Calculated properties

gaseous Ir(C5Me5)(C2H4)⁺, cation of: (ethylene)(pentamethylcyclopentadienyl)iridium by ωB97M-V//ωB97X-D3(BJ) → multiplicity of the most stable spin state 2
gaseous CrCl⁻, anion of: chromium monochloride by ωB97M-V//ωB97X-D3(BJ) (remark: a ground state's spin is unsure) → multiplicity of the most stable spin state 7
gaseous Rh(thd)(CO)⁻, anion of: carbonyl(2,2,6,6-tetramethyl-3,5-heptanedionato)rhodium by ωB97M-V//ωB97X-D3(BJ) → multiplicity of the most stable spin state 2
gaseous PFBr⁻, anion of: bromofluorophosphorus by ωB97M-V//ωB97X-D3(BJ) → multiplicity of the most stable spin state 1
gaseous Si(NH2)⁻, anion of: amidosilicon by ωB97M-V//ωB97X-D3(BJ) (remark: a ground state's spin is unsure; the ion is at best metastable) → multiplicity of the most stable spin state 3
gaseous Pt(MeCp)⁺, cation of: (methylcyclopentadienyl)platinum by ωB97M-V//ωB97X-D3(BJ) → multiplicity of the most stable spin state 1
gaseous Rh(C5Me5)(CO)2 by ωB97M-V//PBE0-D3(BJ) → multiplicity (2S + 1) of the ground state 1
gaseous HfH2Cl⁻, anion of: chlorodihydridohafnium by ωB97M-V//ωB97X-D3(BJ) (remark: spin-contaminated) → multiplicity of the most stable spin state 1
gaseous [Cu(NMe2)]2 by ωB97M-V//PBE0-D3(BJ) → multiplicity (2S + 1) of the ground state 1
gaseous MoHCl3⁺, cation of: trichlorohydridomolybdenum by ωB97M-V//ωB97X-D3(BJ) → multiplicity of the most stable spin state 2
gaseous Pd(allyl)(OH)⁺, cation of: (allyl)(hydroxo)palladium by ωB97M-V//ωB97X-D3(BJ) → multiplicity of the most stable spin state 2
gaseous MoClBr2, name: dibromochloromolybdenum by ωB97M-V//ωB97X-D3(BJ) → multiplicity of the most stable spin state 4
gaseous As(SH)⁻, anion of: (sulfanyl)arsenic by ωB97M-V//ωB97X-D3(BJ) → multiplicity of the most stable spin state 2
gaseous Ru(OH)⁻, anion of: hydroxoruthenium by ωB97M-V//ωB97X-D3(BJ) (remark: a ground state's spin is unsure) → multiplicity of the most stable spin state 5
gaseous Co(HCOO)(CO)2 by ωB97M-V//ωB97X-D3(BJ) → lowest-energy spin multiplicity 3
gaseous TaBr4 by ωB97M-V//PBE0-D3(BJ) → multiplicity (2S + 1) of the ground state 2
gaseous NbO(OMe)2⁺, cation of: dimethoxooxoniobium by ωB97M-V//ωB97X-D3(BJ) → multiplicity of the most stable spin state 1
gaseous IrH, name: iridium monohydride by ωB97M-V//ωB97X-D3(BJ) → multiplicity of the most stable spin state 3
gaseous WMe4⁻, anion of: tetramethyltungsten by ωB97M-V//ωB97X-D3(BJ) → multiplicity of the most stable spin state 2
gaseous V(iBu)Cl3 by ωB97M-V//PBE0-D3(BJ) → multiplicity (2S + 1) of the ground state 2
gaseous Mo(OH)2Cl2 by ωB97M-V//ωB97X-D3(BJ) → lowest-energy spin multiplicity 3
gaseous Ni(dmamp)2, dmamp: 1-dimethylamino-2-methyl-2-propoxo by ωB97M-V//PBE0-D3(BJ) (remark: a ground state's spin is unsure) → multiplicity (2S + 1) of the ground state 1
gaseous ZrI3⁺, cation of: zirconium triiodide by ωB97M-V//ωB97X-D3(BJ) → multiplicity of the most stable spin state 1
gaseous AlMe(OMe)⁻, anion of: methoxo(methyl)aluminium by ωB97M-V//ωB97X-D3(BJ) → multiplicity of the most stable spin state 1